DFT results

Task: estimate the rev-vdW-DF2 result for the step HCOOH* → HCOO* + H* on p-cymene-precovered Ru(0001) (0.6 p-cymene/nm²) (1.59 nm² cell, cymene: p-cymene).
Answer: O-H separation at the saddle point for the dissociating bond 1.40 Å, magnitude of the TS imaginary frequency with the slab atoms held fixed 967 cm^-1, Q_ads^TS (Bader, net) -0.44 e and ZPE difference between transition state and initial state -0.19 eV

Q: What does rev-vdW-DF2 give for CH3CH(CH3)OH* dissociation to CH3CH(CH3)O* and H* on the Ir(111) surface with 1.9 preadsorbed EtCp ligands per nm² (1.61 nm² of surface per periodic cell)?
A: The O-H separation at the saddle point for the dissociating bond is 1.43 Å, the magnitude of the TS imaginary frequency with the slab atoms held fixed is 934 cm^-1, the Q_ads^TS (Bader, net) is -0.24 e and the ZPE difference between transition state and initial state is -0.19 eV.